DFT results

Ba3Hf2VO9 (C2/m, monoclinic); r²SCAN+U; formation energy from the elements: -3.45 eV per atom
Mg2In5Bi (Pbam, orthorhombic); r²SCAN; In 5s electron count per atom (filled states): 1.4; occupied In 5s band center relative to the Fermi level: -4.90 eV; In 5p electron count per atom (filled states): 2.1; occupied In 5p band center relative to the Fermi level: -3.47 eV; Bi 6s electron count per atom (filled states): 1.8; occupied Bi 6s band center relative to the Fermi level: -10.90 eV
Ta3CoN (P-1); r²SCAN; calculated band gap: 0.00 eV
KBa2BiO5 (Immm, orthorhombic); r²SCAN; density-of-states mass of conduction electrons: 0.95 mₑ; effective DOS N_c (T = 300 K): 2.3e+19 cm⁻³; energy separation to the next conduction band: 2.50 eV; hole effective mass: 3.8 mₑ; m_dh*: 7.8 mₑ; valence band effective density of states N_v at 300 K: 5.5e+20 cm⁻³
Mg2Sn2AsP3 (C2); GW (G0W0 from r²SCAN); calculated lowest direct bandgap: 2.11 eV; quasiparticle renormalization factor Z at the VBM: 0.75; renormalisation factor Z at the conduction-band minimum: 0.78; calculated energy gap including spin-orbit interaction: 2.09 eV; calculated minimum vertical band gap in the presence of SOC: 2.09 eV
Mg2AuGa (P4/mmm, tetragonal); r²SCAN; C11: 82.8 GPa; C12: 72.3 GPa; C13: 60.6 GPa; C33: 82.1 GPa; C44: 47.9 GPa; C66: 41.8 GPa
CsAlPo2 (C2/c, monoclinic); r²SCAN shifted to the HSE06 gap + spin-orbit coupling; n(0): 2.52; high-frequency relative permittivity: 6.34; index of refraction n for 589 nm light: 3.03; double refraction at long wavelengths: 0.210; birefringence Δn at 589 nm: 0.319; absorption threshold for vertical transitions at α = 1 μm⁻¹: 2.07 eV
PbMg3Br8 (R-3m, rhombohedral); r²SCAN shifted to the HSE06 gap + spin-orbit coupling; ordinary-ray index of refraction at a wavelength of 589 nm: 2.05; index of refraction along c at a wavelength of 589 nm: 1.97
ScNi5P (P4/mmm, tetragonal); r²SCAN; formation energy from the elements: -0.49 eV per atom
HfTiC (C2/m); r²SCAN; Ti NQCC (absolute value): 11.7 MHz; highest Ti NQR frequency: 2.40 MHz
NaLaSe2 (R-3m, rhombohedral); r²SCAN + spin-orbit coupling; magnitude of the valence-band spin splitting: 0.00 meV; linear-in-k valence-band spin-splitting parameter: 0.00 eV Å; conduction-electron spin splitting: 0.00 meV; spin-splitting coefficient α for conduction electrons: 0.00 eV Å
C15H12FN3O (P21, monoclinic); r²SCAN+rVV10 shifted to the HSE06 gap; n(0): 1.81; high-frequency relative permittivity: 3.28; index of refraction n for 589 nm light: 1.87; double refraction at long wavelengths: 0.113; birefringence Δn at 589 nm: 0.132; Abbe value: 18
Mn2TiS4 (C2/m); r²SCAN; hole effective mass at 30° from the normal to the ab plane: 0.67 mₑ; hole effective mass along [010]: 1.3 mₑ; hole mass m_h at 10 degrees from [10−1]: 4.8 mₑ
SrAgZn2 (R3m, rhombohedral); r²SCAN; unscreened intraband plasma energy: 6.18 eV; unscreened plasma energy (minimum over polarisation directions): 3.54 eV; ħω of the lowest plasmon: 3.12 eV; transparency window width above the plasmon energy: 0.00 eV; −ε_1/ε_2 at 633 nm: 1.0; solar absorptance at zero transmittance: 29 %
Mn3O2F4 (P-1); r²SCAN+U shifted to the HSE06 gap; principal refractive index at 589 nm approximately along b*: 2.81; refractive index (589 nm, 41° from c): 2.56; principal refractive index at 589 nm (39° from a): 2.62
Sr2AlSn3 (Cm, monoclinic); r²SCAN; distance between the nearest aluminum and tin atoms: 2.80 Å; distance between the nearest strontium and tin atoms: 3.41 Å
Sr3ZrSi2O9 (P21/c, monoclinic); r²SCAN; C46: -0.3 GPa
CaAsP (Cc, monoclinic); r²SCAN; distance between the nearest arsenic and phosphorus atoms: 2.34 Å; distance between the nearest calcium and phosphorus atoms: 2.98 Å
Ce4MgTi3O12 (P-1, triclinic); r²SCAN+U; distance between the nearest titanium and oxygen atoms: 1.96 Å; distance between the nearest magnesium and oxygen atoms: 2.05 Å; distance between the nearest cerium and oxygen atoms: 2.36 Å
Cs2CuScCl6 (Fm-3m, cubic); r²SCAN+rVV10; highest Cl NQR frequency: 8.62 MHz
gamma-SeO2; HSE; calculated band gap: 5.12 eV
NaCrGeSe3 (P21/m, monoclinic); r²SCAN+rVV10; Cr local moment: 2.93 Bohr magnetons
MnNiAu (Imm2); r²SCAN; formation energy from the elements: -0.17 eV per atom
C20H13ClO2S (P-1, triclinic); r²SCAN+rVV10; density-of-states mass of conduction electrons: 7.4 mₑ; effective DOS N_c (T = 300 K): 5e+20 cm⁻³; energy separation to the next conduction band: 0.00 eV; hole effective mass: 6.1 mₑ; m_dh*: 7.0 mₑ; valence band effective density of states N_v at 300 K: 4.6e+20 cm⁻³
TaPd5Al2 (I4/mmm, tetragonal); r²SCAN; volume-normalised absorption cross-section of a small spherical particle in water over 400–700 nm: 9.2 μm²/μm³; volume-normalised absorption cross-section of a small spherical particle in water over 700–1350 nm: 4.3 μm²/μm³
YRh2Sn (P4/mmm, tetragonal); r²SCAN; CIELAB lightness: 79; a*: -2; CIELAB b*: 14; C*_ab: 14
Ti4VAu3 (P4/mmm, tetragonal); r²SCAN; energy width ΔE of the hyperbolic window: 0.00 eV; average interband ε₂ between 800 and 2500 nm: 41
Zr2NiGa8 (P4/mmm, tetragonal); r²SCAN; bare plasma frequency ω_pl: 4.58 eV; RMS Fermi velocity: 6.52 ×10⁵ m/s; ρλ: 16.2 ×10⁻¹⁶ Ω m²; ω_p,min: 3.36 eV; maximum Drude plasma frequency: 5.08 eV; ρλ product along the best axis: 13.4 ×10⁻¹⁶ Ω m²
Li2Pd2Cd2InSn (P-4m2); r²SCAN; bulk resistivity times mean free path along the axis where the product is largest: 13.7 ×10⁻¹⁶ Ω m²
RbAgC2 (P4/mmm, tetragonal); r²SCAN; formation energy from the elements: 0.33 eV per atom
SrAg2SeS (I4cm); r²SCAN+rVV10; band-gap shift per unit pressure: 27.6 meV/GPa; calculated band-gap deformation potential dE_g/d ln V: -1.33 eV; calculated direct-gap volume deformation potential a_V: -1.65 eV; bulk modulus of elasticity: 48.1 GPa
ordered Ba1.5Sr3.5In2 (C2/m, monoclinic); r²SCAN; bare plasma frequency ω_pl: 0.91 eV; RMS Fermi velocity: 1.51 ×10⁵ m/s; ρλ: 98.7 ×10⁻¹⁶ Ω m²; ω_p,min: 0.80 eV; maximum Drude plasma frequency: 0.99 eV; ρλ product along the best axis: 84.5 ×10⁻¹⁶ Ω m²